Simulation summary

| crystal | space group | case | functional | cell volume per atom [Å³/atom] |
|---|---|---|---|---|
| Y3ZnGa3Ge2 | P-62m, No. 189 | - | DFT-PBEsol | 19 |
| Ga3AlP3Sb | Amm2 | - | GFN1-xTB (tight binding) | 23 |
| Sc4YAlN6 | Amm2, No. 38 | - | TM | 12 |
| D022 Pd3In | - | under uniaxial strain of +2.25% in the [110] direction | DFT-r2SCAN | 16 |
| Y2Pt6B | Fm-3m | - | DFT-HSE06 | 16 |
| HfTaTi2N4 | Cmmm | - | TM | 10 |
| MnCoB | Ima2, No. 46 | - | DFT-HSE06 | 10 |
| Ga5BP6 | Pmm2, No. 25 | - | GFN1-xTB (tight binding) | 21 |
| MgIn2Se4 | I-42m | +0.8% biaxial strain in the (110) plane | WC | 28 |
| Nb3Ge5As | C2, No. 5 | - | HISS | 16 |
| ZrTiAl6 | P-6m2, No. 187 | - | PET-OMat-S (machine-learned potential) | 17 |
| HgGaAsS | R3m | - | DFT-HSE06 | 24 |
| HfTiNbSe6 | R3, No. 146 | - | vdW-DF-cx | 22 |
| Y2LuAlO | P4/mmm, No. 123 | external pressure of 15 GPa | MACE-MPA-0 (machine-learned potential) | 18 |
| Ba2YZrO6 | C2/m | - | MACE-MPA-0 (machine-learned potential) | 16 |
| Ge2SO3 | Cm, No. 8 | - | BEEF-vdW | 15 |
| Ba2SrTeS2 | Cm, No. 8 | - | DFT-HSE06 | 34 |
| NbTi3C2 | Pm, No. 6 | - | DFT-r2SCAN | 13 |
| HfRu2Al | R-3m, No. 166 | - | DFT-PBEsol | 15 |
| BaSr3Ni4Si4 | I4mm | - | DFT-HSE06 | 24 |
| HfTaIn4 | P4/mmm, No. 123 | (001) plane strained biaxially by -2% | rev-vdW-DF2 | 22 |
| MgZn3S4 | C2/m | - | LC-ωPBE | 16 |
| Ga2TeSe | R3m, No. 160 | (0001) plane strained biaxially by +3% | SevenNet-l3i5+D3(BJ) (machine-learned potential) | 29 |
| Ca2MgO3 | Immm, No. 71 | external pressure of 4.5 GPa | PET-MAD-S 1.6 (machine-learned potential) | 12 |
| Ta2V3Fe | R-3m, No. 166 | - | DFT-HSE06 | 14 |
| 2H delafossite AuAlO2 | - | - | SG4 | 11 |
| PdRh3 | P-6m2, No. 187 | - | AM05 | 14 |
| GaAl5As6 | C222, No. 21 | - | DFT-PBEsol | 23 |
| MgO2 | Cmcm, No. 63 | - | MACE-MPA-0 (machine-learned potential) | 11 |
| MgCdRh2N2 | P4/mmm | - | SG4 | 13 |
| Ni2PtAg3Bi6 | R-3, No. 148 | (0001) plane strained biaxially by -1% | DFT-r2SCAN | 23 |
| LiYPdGe | F-43m | - | DFT-PBEsol | 17 |